Calculated properties

Calculations on AlMe2(OiPr) adsorbed on hydroxylated α-Al2O3(0001), with 15.3 bridging OH per nm² (intact molecule, surface coverage 0.73 nm^-2) with r2SCAN+rVV10 yield a shortest bond from adsorbate Al to surface O of 1.91 Å, a shortest hydrogen bond (O-H···O, from the surface's H to the acceptor) of 1.65 Å, a largest change in Al-O bond length on adsorption of 0.086 Å and a largest change in Al-C bond length on adsorption of 0.033 Å.

With HSE06, we obtain for Ru2B3 (P63/mmc) (remark: not checked against measurements) a product ρλ of resistivity and mean free path (constant mean free path, along a) of 13.1 ×10⁻¹⁶ Ω m², a product ρλ of resistivity and mean free path (constant mean free path, along c) of 19.6 ×10⁻¹⁶ Ω m² and a product ρλ of resistivity and mean free path (constant mean free path, averaged over directions) of 14.7 ×10⁻¹⁶ Ω m².

With r2SCAN + a Boltzmann size-effect model, we obtain for cubic OsSi (#221) ((111)-oriented single crystal, current in the (111) plane at 90° to [101̄], completely diffuse boundary scattering at the surfaces) (remark: not checked against measurements; its bulk resistivity comes from a calculation that missed its lab check) a thin-film resistivity at 295 K (5 nm thick) of 22.5 μΩ cm, a thin-film resistivity at 295 K (10 nm thick) of 14.5 μΩ cm and a thin-film resistivity at 295 K (20 nm thick) of 9.92 μΩ cm.

With HSE06 on r2SCAN geometries, we obtain for SiGe (F-43m) with Sb on 3.7% of the Ge sites (8.7×10²⁰ cm⁻³) (ordered alloy, periodic array of neutral dopants, at the undoped r2SCAN lattice, no spin-orbit coupling) (remark: not checked against measurements) a dopant scattering potential for electrons (rms matrix element times cell volume, between states 1.07 Å⁻¹ apart and 0.12 eV from the band edge) of 24 eV Å³.